[r²SCAN+rVV10] Bi4Sb3Te (Pm), (10-1) surface, ending in 2 Bi over SbTe and, on the other side, ending in BiSb2 over Bi: average surface formation energy = 0.43 J/m², isotropic part of the mean tensile surface stress = 0.1 N/m
[r²SCAN+U] LiCrSi2O6 (P21/c), (100) surface, ending in half a plane of O over O, Si, Si, O, 2 O and LiCr and, on the other side, ending in half a plane of O over LiCr, O, 2 O, Si, Si, 2 O, O, LiCr, 2 O and O: average surface formation energy = 1.32 J/m², E − E_VBM of occupied surface states = 1.59 eV, unoccupied surface-state depth (E_c − E_ss) = 0.13 eV, isotropic part of the mean tensile surface stress = 1.8 N/m
[r2SCAN] SrGe₇P₁₂ (R3̄, rhombohedral), (101̄1) surface, Sr-terminated, with Ge beneath and, on the other side, Ge-terminated, with P beneath: average surface formation energy = 0.55 J/m², isotropic part of the mean tensile surface stress = 0.2 N/m
[r2SCAN] neodymium boride NdB₄ (P4/mbm, tetragonal), (110) surface, Nd₂B₂-terminated, with B beneath and, on the other side, B-terminated, with 2 B beneath: average surface formation energy = 2.40 J/m², isotropic part of the mean tensile surface stress = 0.2 N/m
[r2SCAN] barium magnesium silicide Ba₅Mg₁₈Si₁₃ (P6̄2m, hexagonal), (101̄0) surface, Mg-terminated, with MgSi beneath and, on the other side, Ba-terminated, with Si beneath: average surface formation energy = 0.79 J/m², isotropic part of the mean tensile surface stress = 0.5 N/m
[r2SCAN] Cu₂BaGeS₄ (P3₁21, trigonal), (101̄0) surface, S-terminated, with Cu, S and BaGe beneath and, on the other side, S-terminated, with Ge beneath: average surface formation energy = 0.57 J/m², isotropic part of the mean tensile surface stress = 0.2 N/m
[r2SCAN] ordered Sr₀.₅Ca₀.₅MoO₄ (I4̄m2, tetragonal), (101) surface, Ca-terminated, with 2 O beneath and, on the other side, Sr-terminated, with 2 O beneath: average surface formation energy = 0.53 J/m², E − E_VBM of occupied surface states = 0.19 eV, isotropic part of the mean tensile surface stress = 0.1 N/m
[r2SCAN] LaCo5 (Imma), (011) surface, ending in half a plane of La over 2 Co and, on the other side, ending in half a plane of La over Co: average surface formation energy = 1.58 J/m², isotropic part of the mean tensile surface stress = 1.9 N/m
[r2SCAN] Pt₃CuAg₂ intermetallic (P3̄m1, trigonal), (101̄1) surface, Ag-terminated, with Pt and Ag beneath and, on the other side, Pt-terminated, with Cu beneath: average surface formation energy = 1.56 J/m², isotropic part of the mean tensile surface stress = 2.0 N/m
[r2SCAN] Ce2CoIn8 (P4/mmm), (001) surface, ending in CeIn over 2 In and, on the other side, ending in 2 In over CeIn: average surface formation energy = 0.92 J/m², isotropic part of the mean tensile surface stress = 1.2 N/m
[r2SCAN] manganese iron germanide Mn₂FeGe₃ (Cmmm, orthorhombic), (001) surface, terminated by 2 Ge, with Mn₂FeGe beneath and, on the other side, Mn₂FeGe-terminated, with 2 Ge beneath: average surface formation energy = 1.41 J/m², isotropic part of the mean tensile surface stress = 0.8 N/m
[r²SCAN+rVV10] Ga₄HgSb₄Te (R3m, rhombohedral), (0001) surface, terminated by a half layer of Hg, with Sb beneath and, on the other side, terminated by a half layer of Hg, with Te beneath: average surface formation energy = 0.58 J/m², isotropic part of the mean tensile surface stress = 0.9 N/m